DFT results

crystal & space group & system & method & remark & formation energy [eV] \\
\hline
NiRh5Mg2B2 & P4/mbm & neutral Mg antisite on the Ni site (MgNi), supercell size: 40 atoms, reference: pure elements & DFT (LDA) & doubtful: it includes the strain energy of another functional's geometry & -1.52 \\